We ran r2SCAN-D4/SMD//B3LYP-D4 with 12 explicit outer waters on the acid ionization [PdCl2(H2O)2](aq) ⇌ H⁺(aq) + [PdCl2(OH)(H2O)]⁻(aq) (remark: the same calculation in ωB97M-V/SMD missed its lab check; the method's mean absolute error on like measurements is 2.6 log units) and found that its pK_a at 25 °C is 2.8.
When the aqueous equilibrium C3H4N2 ⇌ C3H3N2⁻ + H⁺ (ligand, in any protonation state: pyrazole) is calculated with PBE0-D3(BJ)/SMD//B3LYP-D4 with 12 explicit outer waters (remark: the method's mean absolute error on like measurements is 1.6 log units), the pK_a at 25 °C is 12.2.
We ran DLPNO-CCSD(T)/CBS//B3LYP-D4 plus ωB97M-V/SMD solvation with no outer waters and a literature proton hydration energy on the acid ionization [TaF4(OH)(H2O)](aq) ⇌ H⁺(aq) + [TaF4(OH)2]⁻(aq) (remark: the same calculation in ωB97M-V/SMD missed its lab check; the method's mean absolute error on like measurements is 4.4 log units) and found that its pK_a at 25 °C is -1.3.
We ran r2SCAN-D4/SMD//B3LYP-D4 with no outer waters and a literature proton hydration energy on the aqueous reaction of [TeOF5]⁻ with H2O to give [TeOF5(OH)]²⁻ and H⁺ (remark: the same calculation in ωB97M-V/SMD missed its lab check; the method's mean absolute error on like measurements is 4.0 log units) and found that its pK_a at 25 °C is 15.9.
When [Ru(OH)(H2O)5]²⁺(aq) ⇌ [Ru(OH)2(H2O)4]⁺(aq) + H⁺(aq) is calculated with LC-ωPBE-D3(BJ)/SMD//B3LYP-D4 with no outer waters and a literature proton hydration energy (remark: the same calculation in ωB97M-V/SMD missed its lab check; the method's mean absolute error on like measurements is 4.1 log units), the pK_a at 25 °C is 1.4.
When the acid dissociation equilibrium C6H15NO3 ⇌ H⁺ + C6H14NO3⁻ in aqueous solution (ligand, in any protonation state: triethanolamine) is calculated with r2SCAN-D4/SMD//B3LYP-D4 with no outer waters and a literature proton hydration energy (remark: the same calculation in ωB97M-V/SMD missed its lab check; the method's mean absolute error on like measurements is 3.4 log units), the pK_a at 25 °C is 18.4.
We ran r2SCAN-D4/SMD//B3LYP-D4 with no outer waters and a literature proton hydration energy on the aqueous acid–base equilibrium [Sb(H2PO4)(OH)2(H2O)2] ⇌ [Sb(HPO4)(OH)2(H2O)]⁻ + H⁺ + H2O (ligand, in any protonation state: phosphate) (remark: the same calculation in ωB97M-V/SMD missed its lab check; the method's mean absolute error on like measurements is 4.0 log units) and found that its pK_a at 25 °C is 3.9.
When the aqueous equilibrium [HfCl(OH)(H2O)6]²⁺ ⇌ [HfCl(OH)2(H2O)4]⁺ + H2O + H⁺ is calculated with LC-ωPBE-D3(BJ)/SMD//B3LYP-D4 with no outer waters and a literature proton hydration energy (remark: the same calculation in ωB97M-V/SMD missed its lab check; the method's mean absolute error on like measurements is 4.1 log units), the pK_a at 25 °C is -1.6.